CaZn2WO6 in R3 | PBEsol (remark: without LO-TO splitting) | highest-frequency Γ mode without LO–TO splitting: 811 1/cm
H5KNa2Zn in Immm, -1.5% biaxial strain in (001), no Poisson relaxation | PBEsol | min. optical phonon freq. at Γ (imag. as negative): 89.25 1/cm | direction-averaged optical dielectric constant: 4.504 | n_avg (long-wavelength limit, mean over directions): 2.122
CsHSn in P21/m | PBEsol+SOC | min. optical phonon freq. at Γ (imag. as negative): 48.48 1/cm
CdCuLa2Si2 in P-6m2 | PBEsol | C33: 81.72 GPa | C44: 41.56 GPa | Drude plasma energy ħω_p averaged over directions: 2.543 eV | Drude ħω_p (ab-plane component): 2.736 eV | ⟨ρλ⟩ (orientational average): 18.80 10⁻¹⁶ Ω m² | product of resistivity and electron mean free path in the ab plane: 17.84 10⁻¹⁶ Ω m²
H2Hg2O3 in P-3m1, on the lattice of H2Cd2O3 | r²SCAN+D3(BJ) | calculated VBM–CBM gap: 0.00 eV
AgCuIn2S2Te2 in C2 | PET-OMAD-S+D3(BJ) (machine-learned potential) | min. optical phonon freq. at Γ (imag. as negative): 17.97 1/cm
BaAlSb2O8 in P-3m1 | PBEsol (remark: doubtful: the cell is unstable against strain in DFT) | C11: 124.1 GPa | C12: 85.30 GPa | C13: 27.40 GPa | C33: 86.81 GPa | C44: -33.20 GPa
CsCl-type InRh in Pm-3m | PBEsol (remark: without LO-TO splitting) | highest-frequency Γ mode without LO–TO splitting: 179 1/cm
Sc2InN3 in C2/m | PET-OMAD-S (machine-learned potential) | V/N: 11.6 Å³ per atom
AuLa2Rh3 in R-3m | MACE-MPA-0 (machine-learned potential) | C44: 24.00 GPa | Hill-averaged Poisson ratio: 0.383 | longitudinal wave velocity of the polycrystalline aggregate: 3.774 km/s | isotropic aggregate VS: 1.643 km/s | Debye temperature derived from elastic moduli: 204.1 K
TiRuIrPt in Pmmm | HSE06 | calculated VBM–CBM gap: 0.00 eV
Ba2O6PdZr in Fm-3m | PBEsol | birefringence Δn (ne − no): 0.000
ordered In0.2Ga0.8P in Imm2, lattice fixed to that of InGa4As5 | r2SCAN | mean distance to the closest neighbouring atom: 2.466 angstrom | average P-site bond length (4 nearest neighbors): 2.493 angstrom
Ge3SeSnTe3 in Pm | LDA (VWN) | calculated lowest direct band-gap energy E_dir: 0.433 eV
chalcopyrite As2SnZn | HSE12s+SOC | calculated VBM–CBM gap: 0.68 eV; vs observed: band gap 0.7 eV
MoPd3 in P63/mmc | PET-OMat-S (machine-learned potential) | VRH shear modulus G: 77.19 GPa | Hill-averaged Young's modulus: 206.6 GPa | C11: 324.5 GPa | C12: 162.8 GPa | C13: 144.4 GPa | C33: 360.1 GPa